Simulation summary

r2SCAN shifted to the HSE06 gap gives MgScVS4 (Imma) a refractive index at long wavelengths of 2.43, an electronic permittivity of 5.92, a refractive index at 589 nm of 2.74, a birefringence at long wavelengths of 0.139, a birefringence at 589 nm of 0.331 and an onset of direct absorption at 1 per μm of 2.02 eV.
r2SCAN+rVV10 gives Ca$_{2}$Ga$_{2}$Se$_{2}$S$_{3}$ (P$\bar{3}$m1, trigonal) an energy of formation of -1.49 eV/atom.
DFT-r2SCAN gives LuCu$_{2}$ intermetallic (Imma, orthorhombic) (remark: metallic, and in good metals electrons carry most of the heat) a bulk over shear modulus of 4.16, a longitudinal sound speed of 3.63 km/s, a transverse sound speed of 1.55 km/s, a mean sound speed of 1.75 km/s, a Debye temperature of 204 K and a minimum lattice thermal conductivity of 0.58 W/(m K).
DFT-r2SCAN gives lithium calcium tantalum oxide (Li$_{2}$CaTa$_{2}$O$_{7}$) (Pnma, orthorhombic) a calculated least direct gap with spin-orbit coupling of 3.50 eV.
DFT-r2SCAN predicts that YbFe2Si2 (I4/mmm) has a shear modulus of 52.3 GPa, a Young's modulus of 134 GPa, a Poisson ratio of 0.28, a density of 7.41 g/cm³, a hydrostatic bulk modulus of 104 GPa and a universal anisotropy index of 3.0.
r2SCAN+rVV10 gives sodium silver bromide (NaAg$_{2}$Br$_{4}$) (Imma, orthorhombic) a reflectance (450 nm) of 8 %, a reflectance (550 nm) of 6 %, a reflectance (633 nm) of 3 % and a reflectance (650 nm) of 3 %.
DFT-r2SCAN predicts that Sc$_{2}$MgRh$_{4}$Ga intermetallic (P4/mmm, tetragonal) has an energy of formation of -0.94 eV/atom.
r2SCAN+rVV10 gives La$_{2}$SiTe (P6$_{3}$/mmc, hexagonal) a states at the Fermi level of 0.071 per eV per atom.